Computed values

| Crystal | Case | Theory | Remark | Result |
|---|---|---|---|---|
| CoSi2(111) (bare, Si-Co-Si termination) | Xe atom (no bond to the surface) of reacted XeF2 (split into Xe (with no bond to the surface) and 2 × F (on Si)), adsorbate coverage of 0.91 per nm² | RPBE ΔSCF on r²SCAN+rVV10 geometries | its lab check passed, but had no case like this; other products may be lower | Xe 3d5/2 core-level binding energy relative to EF (calibrated against one experimental peak) 669.82 eV |
| clean Ir(111) | Xe atom (bonded to Ir of the surface) of reacted XeF2 (split into Xe (on Ir) and 2 × F (on Ir)), adsorbate coverage of 0.98 per nm² | PBEsol ΔSCF on r²SCAN+rVV10 geometries | its lab check passed, but had no case like this; other products may be lower | Xe 3d5/2 core-level binding energy relative to EF (calibrated against one experimental peak) 669.03 eV |
| a-Si3N4 with 4.3 NH2/nm² and 4.3 NH/nm² | Xe atom (no bond to the surface) of reacted XeF2 (split into Xe (with no bond to the surface) and 2 × F (on Si)), adsorbate coverage of 0.86 per nm² | PBEsol ΔSCF on r²SCAN+rVV10 geometries | its lab check passed, but had no case like this; one small patch, and a learned potential made the glass; the surface is metastable, as it has a lower form; other products may be lower | Xe 3d5/2 XPS peak position on a binding-energy scale zeroed at the adsorbate-free surface's vacuum level and calibrated with one measured line 675.07 eV |
| low-cristobalite SiO2 (101) facet carrying trimethylsilyloxy groups at 2.4/nm² and OH at 2.4/nm² | Xe atom (no bond to the surface) of reacted XeF2 (split into Xe (with no bond to the surface), F (on Si) and CH3F (with CH3 from the slab, with no bond to the surface)), adsorbate coverage of 0.61 per nm² | PBEsol ΔSCF on r²SCAN+rVV10 geometries | its lab check passed, but had no case like this; one of several forms of this termination; other products may be lower | Xe 3d5/2 XPS peak position on a binding-energy scale zeroed at the adsorbate-free surface's vacuum level and calibrated with one measured line 675.14 eV |
| 4H-SiC(0001) with a full monolayer of hydrogen atop the surface silicon atoms | Xe atom (no bond to the surface) of reacted XeF2 (split into Xe (with no bond to the surface), HF (with H from the slab, with no bond to the surface) and F (on Si)), adsorbate coverage of 1.02 per nm² | HSE06 ΔSCF on r²SCAN+rVV10 geometries | its lab check passed, but had no case like this; other products may be lower | Xe 3d5/2 XPS peak position on a binding-energy scale zeroed at the adsorbate-free surface's vacuum level and calibrated with one measured line 675.13 eV |
| pristine C54 TiSi2(001) | Xe atom (bonded to Ti of the surface) of reacted XeF2 (split into Xe (on Ti) and 2 × F (on Ti)), adsorbate coverage of 0.64 per nm² | PBEsol ΔSCF on r²SCAN+rVV10 geometries | its lab check passed, but had no case like this; the thin slab distorts; the surface is metastable, as it has a lower form; other products may be lower | Xe 3d5/2 core-level binding energy relative to EF (calibrated against one experimental peak) 670.97 eV |
| hydroxylated monoclinic ZrO2(-111), with 4.5 bridging OH per nm² | Xe atom (no bond to the surface) of reacted XeF2 (split into Xe (with no bond to the surface) and 2 × F (on Zr)), coverage 0.75 per nm² | r²SCAN ΔSCF on r²SCAN+rVV10 geometries | its lab check passed, but had no case like this; other products may be lower | Xe 3d5/2 XPS peak position on a binding-energy scale zeroed at the adsorbate-free surface's vacuum level and calibrated with one measured line 675.11 eV |
| gaseous xenon difluoride (XeF2) | Xe atom (bonded to 2 F), single molecule in vacuum | HSE06 ΔSCF on r²SCAN+rVV10 geometries | its lab check passed, but lacked some of these elements | Xe 3d5/2 photoelectron peak position on a vacuum-referenced binding-energy scale calibrated with one experimental line 679.83 eV |
| amorphous Al2O3 with 7.2 F per nm² | Xe atom (no bond to the surface) of reacted XeF2 (split into Xe (with no bond to the surface) and 2 × F (on Al)), coverage 0.90 per nm² | HSE06 ΔSCF on r²SCAN+rVV10 geometries | its lab check passed, but had no case like this; one small patch, and a learned potential made the glass; the surface is metastable, as it has a lower form; other products may be lower | Xe 3d5/2 XPS peak position on a binding-energy scale zeroed at the adsorbate-free surface's vacuum level and calibrated with one measured line 675.87 eV |
| Si0.5Ge0.5(100)-(2×1), with one H on each dimer atom | Xe atom (no bond to the surface) of reacted XeF2 (split into Xe (with no bond to the surface), F (on Si) and F (on Ge)), coverage 0.82 per nm² | PBEsol ΔSCF on r²SCAN+rVV10 geometries | its lab check passed, but had no case like this; one random arrangement of the alloy; other products may be lower | Xe 3d5/2 XPS peak position on a binding-energy scale zeroed at the adsorbate-free surface's vacuum level and calibrated with one measured line 675.03 eV |
| clean W(110) | Xe atom (bonded to W of the surface) of reacted XeF2 (split into Xe (on W) and 2 × F (on W)), adsorbate coverage of 0.88 per nm² | RPBE ΔSCF on r²SCAN+rVV10 geometries | its lab check passed, but had no case like this; other products may be lower | Xe 3d5/2 core-level binding energy relative to EF (calibrated against one experimental peak) 670.25 eV |
| Mo(110), with half a layer of O in threefold hollows (2×1) | Xe atom (no bond to the surface) of reacted XeF2 (split into Xe (with no bond to the surface) and 2 × F (on Mo)), coverage 0.89 per nm² | r²SCAN ΔSCF on r²SCAN+rVV10 geometries | its lab check passed, but had no case like this; other products may be lower | Xe 3d5/2 core-level binding energy relative to EF (calibrated against one experimental peak) 669.84 eV |